formula; system; method; remark; result
Si(111)(2×2) surface reconstructed with adatoms and rest atoms, no adsorbates; etch step NF3(g) → F (on 1 Si) + NF2 (on 1 Si) (NF3 breaking its N-F bond), 1.54 nm² supercell; r²SCAN+rVV10; not checked against measurements; "reaction barrier with respect to the adsorbed reactant 0.32 eV; saddle-point energy relative to the separated reactants 0.10 eV; Eb,rev 5.12 eV; Ea,overall (largest rise from any state to a later one) 0.32 eV"
gas-phase dissociation YCl2(NHtBu) → YCl2 + NHtBu; -; B2GP-PLYP-D3(BJ)//ωB97X-D3(BJ); not checked against measurements; bond dissociation energy at 0 K 4.11 eV